Calculated properties

compound & space group & case & functional & remark & result \\
\hline
ordered Mg$_{0.4}$Zn$_{0.6}$O & Imm2, orthorhombic & - & r2SCAN+D3(BJ) & doubtful & directional harmonic mean hole mass ⟨1/m$_h$*⟩⁻¹ 0.894 m₀ \\
GaAlAsBi & I2$_1$2$_1$2$_1$, orthorhombic & - & DFT (r2SCAN) & doubtful: the gap is so narrow that the bands may be inverted & directional harmonic mean hole mass ⟨1/m$_h$*⟩⁻¹ 0.056 m₀ \\
Li2MnCl4 & Fmmm & -1.5% biaxial strain in the (001) plane & DFT (PBEsol) & doubtful & directional harmonic mean hole mass ⟨1/m$_h$*⟩⁻¹ 3.545 m₀ \\
Al$_4$Ga$_3$As$_7$ & R3m, rhombohedral & 29% unlike-species pairs, R3m ordering & r2SCAN+rVV10 & - & directional harmonic mean hole mass ⟨1/m$_h$*⟩⁻¹ 0.194 m₀ \\
ZnCd$_2$SeTe$_2$ & Imm2, orthorhombic & (100) in-plane biaxial strain of +3%, no out-of-plane cell relaxation & GLLB-SC & - & directional harmonic mean hole mass ⟨1/m$_h$*⟩⁻¹ 0.172 m₀ \\
SiGe$_2$N$_4$ & P2$_1$/m, monoclinic & - & PBE+D3 & - & directional harmonic mean hole mass ⟨1/m$_h$*⟩⁻¹ 1.323 m₀ \\
Nb$_2$LiNaO$_6$ & R3, rhombohedral & +1.5% [0001] uniaxial strain & DFT (PBE) & - & directional harmonic mean hole mass ⟨1/m$_h$*⟩⁻¹ 2.872 m₀; strain-induced change in total energy 1.146 meV atom⁻¹; longitudinal stress in uniaxial tension (+) or compression (−) 2.344 GPa \\
GeSiO4 & P-421m & - & AM05 & - & directional harmonic mean hole mass ⟨1/m$_h$*⟩⁻¹ 1.301 m₀ \\